Computed values

At the PBE0@PBE level, Hf₂GeSiO₈ in I-4, No. 82 shows a calculated direct band gap of 7.517 eV.